SiF4 on the clean rutile SnO2(110) surface, not dissociated, surface concentration 0.78E14 cm-2
functional: RPBE-D3//r2SCAN+rVV10
remark: not checked against measurements; depends on the slab's thickness; at best metastable, as a reacted form is lower in r2SCAN+rVV10
adsorption energy E_ads (negative = exothermic): -0.32 eV

AlMe2(OiPr) adsorbed on bare Co(0001), not dissociated, surface concentration 0.68E14 cm-2
functional: r2SCAN+rVV10
remark: this method missed its lab check; counts from the monomer, though the vapour can be largely dimers; at best metastable, as a reacted form is lower in r2SCAN+rVV10
adsorption energy E_ads (negative = exothermic): -1.86 eV

SiHMe3 adsorbed on fluorinated monoclinic HfO2(001), with 7.6 bridging F per nm², coverage 0.95 per nm², intact
functional: rev-vdW-DF2//r2SCAN+rVV10
remark: not checked against measurements; one of several forms of this termination; the surface is metastable, as it has a lower form
adsorption energy E_ads (negative = exothermic): -0.74 eV

SiF2 on clean anatase TiO2(101), not dissociated, surface concentration 0.86E14 cm-2
functional: r2SCAN+rVV10
remark: not checked against measurements; the gap nearly closes, so it's sensitive to the cell and method
adsorption energy E_ads (negative = exothermic): -3.53 eV